Computed values

crystal  system  method  remark  μ_Ag (Hirshfeld) [μB]  total spin magnetic moment [μB]
one Ag atom on free-standing pristine monolayer 1H-MoS2, at 4% biaxial tension  as adsorbed  r2SCAN+rVV10  the spin state depends on the k-mesh  0.00  1
one Ag atom on free-standing monolayer 1T-HfSe2 with one Se vacancy in the upper face  where it lands from below  r2SCAN+rVV10  the spin state depends on the k-mesh  0.00  1